| formula | space group | case | theory | remark | result |
|---|---|---|---|---|---|
| L21 MnFe$_{2}$Si | - | - | PBEsol | doubtful: the average over energy may be far from the value at the Fermi level itself, and can even change the other way | density of states N(E) averaged over approximately E$_{F}$ ± 0.2 eV 1.002 states/eV per atom |
| HfTi$_{3}$CrC$_{5}$ | R3m, #160 | (0001) in-plane biaxial strain of -0.75% | LDA | - | density of states N(E) averaged over approximately E$_{F}$ ± 0.2 eV 0.303 states/eV per atom |
| dimolybdenum carbide (Mo$_{2}$C) | P$\bar{3}$1m, #162 | - | PBEsol | - | density of states N(E) averaged over approximately E$_{F}$ ± 0.2 eV 0.647 states/eV per atom |
| Ti$_{2}$Cu$_{3}$ | P4/nmm, #129 | - | AM05 | - | density of states N(E) averaged over approximately E$_{F}$ ± 0.2 eV 0.539 states/eV per atom; degree of spin polarisation around E$_{F}$ -6.16 %; maximum site-projected spin moment 0.217 μ_B |